Computed values

HSE gives Si on Ge's site next to interstitial H in diamond-cubic Ge (space group Fd-3m) a metastable (+/0) defect level above the top of the valence band of 0.65 eV and a metastable (+/0) defect level below the bottom of the conduction band of 0.10 eV. r2SCAN with HSE06 band edges predicts that substitutional As on the P site in monoclinic Ca₅P₈ (space group C2/m) (4i site, fractional coordinates 0.28, 0, 0.74, growth regime where this defect forms most readily) has a formation energy at the VBM for charge state +1 of 0.28 eV and a formation energy at the VBM for charge state 0 of -0.02 eV. HSE gives the (001) surface of NdSF (space group P4/nmm) (ending in S over Nd, from the bulk band edges) (remark: 4f levels left out) an ionization potential (IP) of 7.0 eV. r2SCAN+rVV10 with HSE06 band edges gives substitutional O on the S site in hexagonal zirconium disulfide (ZrS₂) (space group P6₃mc) (2a position (0, 0, 0.12), optimal growth conditions for forming this defect) a formation energy with the Fermi level at midgap of 0.70 eV. r²SCAN predicts that a neutral vacancy on the W sublattice in cubic N₄Ti₃W (space group Pm3̄m) (W-rich conditions) (remark: Another defect let the crystal relax to a form that is 10 meV per atom lower, so the crystal may be unstable, though in a metal so small a gain may come from the sampling of k-points) has a defect formation energy without geometry optimisation of -1.03 eV and a change in total magnetization of 0.0 μB. HSE gives B on Si's site next to O on C's site in 4H-SiC (space group P63mc) (remark: shallow levels aren't counted) a max. stable charge state of 1 e and a most negative thermodynamically stable charge state of 0 e. r²SCAN gives the (001) surface of NdPd2Si2 (space group I4/mmm) (ending in half a plane of Nd over Si) an E_surf of 1.7 J/m^2. r²SCAN predicts that substitutional Hf on the Zr site neighboring interstitial F in monoclinic zirconia (space group P2₁/c) (remark: Hf_Zr–F_i(+1) can rearrange into a lower defect; Hf_Zr–F_i can rearrange into a lower defect) has a (+/0) defect level above the top of the valence band of 0.03 eV. HSE gives monoclinic palladium diselenide (PdSe₂) (space group P2₁/c) a computed bandgap in the monolayer limit of 2.27 eV. r²SCAN gives the (1 1 0) facet of cubic tin monophosphide (SnP-terminated, with SnP beneath) a directionally averaged tensile surface stress of 0.8 N/m. r2SCAN+rVV10 gives the (010) surface of orthorhombic CsPbBr3 (space group Pnma) (ending in half a plane of Pb over Br) a Δz of surface Pb (positive away from the slab center) of -0.12 angstrom. r2SCAN with HSE06 band edges gives interstitial H in orthorhombic molybdenum trioxide (MoO₃) (space group Pna2₁) (at the chemical potential limit most favorable to the defect) (remark: further charges may be stable) a formation energy at the VBM for charge state +1 of -2.17 eV.